GGA-PBE predicts that Cu (space group Fm-3m) has a compression modulus of 138 GPa. Experiment gives Cu (Fm-3m) a bulk modulus of 137.8 GPa. rigid-ion Morse (force field) gives alpha-quartz GeO2 (space group P3221) a compression modulus of 10 GPa. In the lab, GeO2 (P3221) shows a bulk modulus of 34.3 GPa (quartz structure, isothermal, EXAFS compression). DFT-LDA predicts that WO2 (space group Pa-3) has a compression modulus of 336 GPa. GGA-PBE gives antiferrodistortive strontium titanium trioxide a compression modulus of 168 GPa. As measured, SrTiO3 (cubic perovskite, Pm-3m) has a bulk modulus of 174 GPa (adiabatic). GGA-PBEsol gives AlN$_{2}$Y (space group R$\bar{3}$m) a compression modulus of 198 GPa. MACE-MPA-0 (machine-learned potential) predicts that BaLaZn2Ge2 (space group P-6m2) has a compression modulus of 48 GPa. PET-MAD-S 1.6 (machine-learned potential) gives zincblende Sn$_{0.5}$Ge$_{0.5}$ a compression modulus of 49 GPa. PET-OMAD-S (machine-learned potential) gives N$_{4}$Ta$_{3}$W (space group P$\bar{3}$m1) a compression modulus of 333 GPa. EAM (force field) gives Cu$_{2}$PdZr (space group P4/mmm) a compression modulus of 141 GPa. GGA-PBE gives AsBInSb (space group P3m1) a compression modulus of 62 GPa. SevenNet-0 (machine-learned potential) gives PtPd4NiSi3 (space group Pm) (remark: doubtful: it relaxed to a cell whose proportions differ from the given one's by over 8%) a compression modulus of 169 GPa. MACE-MPA-0 (machine-learned potential) gives Co$_{2}$FeZn (space group P4/mmm) a compression modulus of 169 GPa. MACE-MPA-0 (machine-learned potential) gives AlGaMgSe$_{4}$ (space group R3m) a compression modulus of 39 GPa. PET-OMat-S+D3(BJ) (machine-learned potential) predicts that BiCu$_{2}$S$_{4}$Sb (space group P2$_{1}$/m) has a compression modulus of 62 GPa. MACE-MPA-0 (machine-learned potential) gives MoNbS$_{8}$Ti$_{2}$ (space group C2/m) a compression modulus of 53 GPa. PET-OMAD-S+D3(BJ) (machine-learned potential) gives K3As (space group P63/mmc) a compression modulus of 16 GPa. PET-OMat-S (machine-learned potential) predicts that In3ScN4 (space group Pm) (on the lattice of In3AlN4) has a compression modulus of 171 GPa. PET-OMAD-S (machine-learned potential) gives strontium tin oxide (space group Pm$\bar{3}$m) (on the lattice of SrTiO3) a compression modulus of 269 GPa. SevenNet-l3i5 (machine-learned potential) predicts that elemental silicon has a compression modulus of 92 GPa. When Si (Fd-3m) is measured, the bulk modulus is 98 GPa (isothermal). PET-OMAD-S (machine-learned potential) predicts that Cd$_{3}$Mg$_{3}$S$_{5}$Se (space group P3m1) has a compression modulus of 76 GPa. PET-OMAD-S (machine-learned potential) gives CK (space group Immm) a compression modulus of 19 GPa. GGA-PBE predicts that CdZnP4 (space group F222) has a compression modulus of 51 GPa. DFT-LDA predicts that elemental rhodium has a compression modulus of 323 GPa. In experiments on Rh (Fm-3m), the bulk modulus is 270.4 GPa (300 K). PET-OMAD-S (machine-learned potential) gives Ge3Si2C (space group Cm) a compression modulus of 79 GPa.